Calculated properties

non-crystalline Si<sub>3</sub>N<sub>4</sub> with surface concentrations [NH<sub>2</sub>] = 4.3 nm⁻² and [NH] = 4.3 nm⁻², etch step (*N)SiF3 + HF(g) + HF(g) → *NH + HF(g) + SiF4(g) (HF breaking the last Si-N back bond, with a second HF as the proton's relay; once the site has reacted with 2 HF), initial coordination shell of the reacting Si: 3 F at 1.57, 1.58 and 1.59 Å plus 1 N at 1.68 Å, scissile bond 1.68 Å, supercell area 1.16 nm² by RPBE//r2SCAN+rVV10 (remark: not checked against measurements; a proton is already shared or passed in the adsorbed state; one patch of a glass that a learned potential made; one site of one small amorphous model; the reference surface relaxed to a lower form; the surface is metastable, as it has a lower form) => co-adsorption energy of the two reactant molecules (negative if bound) -1.00 eV
OH-terminated SiO<sub>2</sub>(101) (α-cristobalite, single silanols, 4.9 OH nm⁻²), etch step (*O)SiF3 + HF(g) + MeOH(g) → *OH + CH3OH(g) + SiF4(g) (HF breaking the last Si-O back bond, with MeOH as the proton's relay; once the site has reacted with 2 HF), periodic slab with a lateral area of 1.63 nm² by r2SCAN+rVV10 (remark: not checked against measurements) => co-adsorption energy of the two reactant molecules (negative if bound) -1.42 eV, ΔE<sub>rxn</sub> with reactants and products at infinite separation -0.10 eV, rxn energy (sep. reactants → sep. products, best site found) -0.19 eV, ΔE (separated reactants → adsorbed products) -1.31 eV, combined desorption energy of the two volatile products 1.21 eV